| Compound | Space group | System | Method | Near-Fermi-level density of states (DOS, window half-width ≈ 0.4 eV) [states/eV per atom] |
|---|---|---|---|---|
| CaPt2 | P63/mmc | neutral Pt vacancy (site 1 of 2), 36-atom cell | DFT-PBEsol | 0.546 |
| AuCu2Sn3 | R-3, No. 148 | - | DFT (r2SCAN) | 0.313 |